First-principles data

According to PBEsol+SOC, the (100) surface of SrCoRuGe2 [I-4m2] (4.1 Å film) has a density of states within about 0.2 eV of the Fermi level of 0.990 states/eV per atom, a largest spin moment on one atom of 1.218 μB and a largest orbital moment on one atom, in size of 0.110 μB.
At the PBEsol level, Cu3ScY2 [P4/mmm, #123] shows a density of states within about 0.2 eV of the Fermi level of 0.621 states/eV per atom, a shear modulus (Hill average) of 38.17 GPa, a Young's modulus (Hill average) of 99.35 GPa, an elastic constant C11 of 125.0 GPa, an elastic constant C12 of 62.31 GPa and an elastic constant C13 of 60.65 GPa.